Computed values

GGA-PBE predicts that the (010) surface of Pt2GeSi (Pmc21) (18.2 Å film) has a work function φ of 4.6 eV.
Experiment gives MnGeO3 (R-3) a = 5.013 Å (ilmenite, high-pressure phase). GGA-PBEsol gives ilmenite-type manganese metagermanate (No. 148) a lattice parameter a of 5.010 Å and a lattice parameter c of 14.31 Å.
GGA-PBEsol predicts that a (11-20) slab of ordered In0.5Ga0.5Sb0.5As0.5 (No. 160) (t_film = 4.3 Å) has a mean nearest-neighbor separation of 2.514 Å, a geometric slab thickness excluding atomic radii of 2.803 Å and a shortest interatomic distance of 2.430 Å.
r²SCAN predicts that lutetium orthoniobate (No. 141) has a V/N of 14 Å^3/atom.
HSE06@PBE predicts that a neutral S vacancy (site 1 of 6) in a sheet of As2S3 (20-atom cell) (remark: doubtful) has a conduction band minimum below the vacuum level of 3.2 eV.
GGA-PBEsol predicts that a (110) slab of lithium gallium diselenide (No. 122) (t_film = 4.2 Å) has an ionization potential of 6.1 eV.
MACE-MPA-0 (machine-learned potential) predicts that Ag2PbGeS4 (No. 39) has a V/N of 25 Å^3/atom.
r²SCAN predicts that a neutral Sn vacancy (site 2 of 2) in SnGe2 (P3m1) (24-atom cell) has an average outward displacement of the defect's nearest neighbors of -0.753 Å and a max. displacement of host atoms of 2.447 Å.
GGA-PBEsol gives a (11-20) slab of Co2NiSi6 (No. 164) (t_film = 3.8 Å) a work function φ of 4.8 eV.
MACE-MPA-0 (machine-learned potential) gives Tl3VSe2S2 (Fmm2) a V/N of 29 Å^3/atom.
GGA-PBE predicts that CoNi2Al3 (No. 164) has a density of states within about 0.4 eV of the Fermi energy of 0.584 states/eV per atom.
optB88-vdW predicts that a neutral Se vacancy (V_Se) (next to 3 Ta) in TaMoSe4 (No. 187) (24-atom simulation cell) (remark: doubtful) has a density of states within about 0.4 eV of the Fermi energy of 0.342 states/eV per atom.